Simulation summary

r²SCAN gives one impact of a neutral 50 eV Ar atom on Si(100)-(2×1):Br with one Br per dimer Si atom (incident at 30° from the normal, on a line that passes 1.79 Å from Br 2.1 Å above the top and 1.40 Å from Si at the top, slab at 0 K) (remark: not checked against measurements; one trajectory, not a mean) an energy of the relaxed post-impact slab and all outgoing species at rest, relative to the initial slab plus the isolated projectile of 3.51 eV.